First-principles data

Formula; Symmetry; System; Functional; Remark; Result
Ba2RhZnSe6; Fm-3m; -; DFT-PBEsol; -; "spin polarization around the Fermi energy -11.02 %; highest spin moment of any atom 0.429 μB"
Fe2AlGe; #42; ↑↓↑↓ spin stacking of (001) planes; DFT-PBEsol; doubtful; spin polarization around the Fermi energy -7.06 %
CrPd9Au2; I4/mmm; I4/mmm order with 67% unlike pairs; DFT-PBEsol; -; spin polarization around the Fermi energy 21.69 %
NbCo3Ge2; P4/mmm; -; DFT (LDA); doubtful: the smearing may have much effect on the result; "spin polarization around the Fermi energy -2.29 %; highest spin moment of any atom 0.147 μB"
spinel CuCr2S4; -; initial structure: I41/amd; DFT (LDA); doubtful: differences from other cells or methods may come from unequal k-meshes, smearings or other settings; spin polarization around the Fermi energy 74.57 %
V3Si5C8; #156; -; vdW-DF2; doubtful: the cells may be in different spin or electronic states, so their differences needn't come from the stated change; spin polarization around the Fermi energy 11.95 %
SrCaCoMoO6; #85; -; DFT (r2SCAN); doubtful: two programs disagree under PBEsol; spin polarization around the Fermi energy -96.64 %
Ru3RhCo6; #156; uniaxial [1-100] strain of +3%; DFT-PBEsol; -; "spin polarization around the Fermi energy -9.62 %; highest spin moment of any atom 1.684 μB; σ (uniaxial, tension positive) 10.80 GPa"